DFT results

Task: estimate the HSE06 result for a Se-for-Mg substitution (Se_{Mg}) in antifluorite Mg2C (2.5% Se doping).
Answer: average distance from the impurity site to the 4 nearest atoms 2.348 Å and change in cell volume per atom 1.910 %

Q: What does PBEsol give for the AgZn4(001) surface (No. 71) (thickness t = 20.4 Å)?
A: The specific surface energy is 1.33 J m-2.

Q: What does PBEsol give for an Al-for-B substitution (Al_{B}) in ZrCo2BSi (No. 107) (1 in every 5 substituted)?
A: The mean density of states in a window of roughly ±0.4 eV centred on EF is 0.562 states/eV per atom.

Task: estimate the LDA result for the (110) surface of MoCoSi (F-43m) (3.9 Å film).
Answer: vacuum work function 4.68 eV

Task: estimate the PET-MAD-S 1.6 (machine-learned potential) result for Zr6Se3S (No. 38).
Answer: volume 21.7 Å³/atom

Task: estimate the HSE06 result for a Bi-for-Ge substitution (Bi_{Ge}) in Ti3Ge (No. 139) (1 in every 9 substituted).
Answer: mean density of states in a window of roughly ±0.4 eV centred on EF 0.699 states/eV per atom

Q: What does OFR2 give for a neutral Ga self-interstitial (Ga_{i}) in InGaB2P4 (No. 38) (relative to the pure elements, supercell of 32 atoms) (remark: doubtful: it includes the strain energy of another functional's geometry)?
A: The E_f is 3.01 eV.

Task: estimate the PBEsol result for P substituting for Sn (next to 2 Si and 2 Sn) in Sn3Ge8Si (Pmm2) (1 in 12).
Answer: mean density of states in a window of roughly ±0.4 eV centred on EF 0.150 states/eV per atom

Task: estimate the r2SCAN result for the Li2SrSe2(11-20) surface (No. 164) (thickness t = 12.9 Å).
Answer: specific surface energy 0.61 J m-2

Q: What does r2SCAN give for Na substituting for Sr in Sr2VPO7 (Cm) (1 in 6)?
A: The substitution energy is 5.47 eV.

Q: What does LDA give for Fe4CoNi15 (No. 123)?
A: The mean density of states in a window of roughly ±0.4 eV centred on EF is 1.122 states/eV per atom, the electron spin polarization in an energy window around EF is -60.73 % and the largest atomic spin magnetic moment is 2.759 μB.

Task: estimate the PET-OMat-S (machine-learned potential) result for HfTiZr4Ga4 (No. 83).
Answer: transverse sound velocity vt of the polycrystalline aggregate 3.049 km s⁻¹ and elastic Debye temperature θD 374.0 K

Task: estimate the HISS result for an Ir-for-Co substitution (Ir_{Co}) in V6RhCo (No. 200) (1 in every 4 substituted).
Answer: mean density of states in a window of roughly ±0.4 eV centred on EF 0.430 states/eV per atom

Q: What does HSE06 give for the InAlP2(110) surface (No. 122) (thickness t = 6.0 Å)?
A: The ionisation energy is 5.95 eV.

Task: estimate the HSE06 result for the (11-20) surface of RbCrSe2 (P-3m1) (3.8 Å film).
Answer: largest atomic spin magnetic moment 3.270 μB

Task: estimate the r2SCAN result for the BaIn3Bi(100) surface (No. 107) (thickness t = 4.9 Å) (remark: doubtful: the cells may differ in a second way, such as a distortion that only some of them made, so their differences needn't come from the stated change).
Answer: specific surface energy 0.42 J m-2

Task: estimate the LAK result for a Ru-for-Mg substitution (Ru_{Mg}) in wolframite-type MgMoO4 (No. 13) (1 in every 4 substituted) (remark: doubtful: it includes the strain energy of another functional's geometry).
Answer: substitution energy 4.94 eV

Q: What does WC give for Ba3CaZn2N2Sb2 (No. 6)?
A: The me* is 0.82 m0.

Q: What does HISS give for the MnSn(10-10) surface (No. 191) (thickness t = 7.7 Å)?
A: The mean density of states in a window of roughly ±0.2 eV centred on EF is 0.372 states/eV per atom, the electron spin polarization in an energy window around EF is -17.27 % and the largest atomic spin magnetic moment is 4.316 μB.

Task: estimate the HSE06 result for the Rh4CuAl5(110) surface (No. 123) (thickness t = 8.4 Å).
Answer: mean density of states in a window of roughly ±0.2 eV centred on EF 0.323 states/eV per atom

Q: What does r²SCAN+SOC give for HfTi2C2N (No. 107)?
A: The mean density of states in a window of roughly ±0.4 eV centred on EF is 0.246 states/eV per atom.

Task: estimate the PBEsol+DMFT result for Fe3Ni (No. 139).
Answer: maximum PM-phase persistent d-shell moment 1.526 μB and largest unscreened (instantaneous) d-shell local moment 2.261 μB

Q: What does PBEsol give for the NiSbO2(001) surface (No. 20) (thickness t = 9.8 Å)?
A: The vacuum work function is 5.36 eV.

Task: estimate the PBEsol+U result for the LaCrF6(001) surface (No. 225) (thickness t = 12.6 Å).
Answer: specific surface energy 0.58 J m-2